Q: What does PBEsol give for a thin film exposing the (100) face of Ti-Co-Al compound TiCo2Al (~9 Å thick, indexed on the ordered crystal's axes, outermost Al replaced by Ga)?
A: The mean distance to the nearest neighbour is 2.393 Å, the height between the outermost atoms is 8.075 Å and the distance from a replaced site to the nearest atom of the rest of the film is 2.534 Å.